Simulation summary

K2CdTiO4 (I-4, no. 82)
functional: r²SCAN+D3(BJ)-ATM
electron effective mass m*: 0.71 m_e

Pt3ZrTeSe7 (P3m1, no. 156), +1.5% uniaxial deformation along [11-20]
functional: HSE06+D3(BJ)
average DOS within approximately ±0.4 eV of the Fermi level: 0.149 states/eV per atom

FrCs3H4O4 (P1, no. 1), P1-ordered, unlike-pair fraction 50%
functional: HSE06
volume per atom: 19.8 Å³ per atom

Sc3Hf2TaIr6 (Cmmm, no. 65)
functional: HSE06
calculated energy band gap: 0.00 eV